Calculated properties

formula; system; theory; remark; ¹⁷⁷Hf A-tensor eigenvalue of smallest magnitude [MHz]; principal component of A(¹⁷⁷Hf) with the second-largest magnitude [MHz]; hafnium-177 hyperfine interaction tensor eigenvalue farthest from zero [MHz]
baddeleyite-type HfO2; point defect Lu(Hf), charge +1, spin 1, about C1 symmetry, nucleus: Hf with 7 O at 2.04 to 2.23 Å, 2.14 Å from the atom with the most spin; HSE06 hybrid DFT; "a lower, rearranged state exists; the isotropic part lacks core polarization"; -8.92; -9.50; -10.4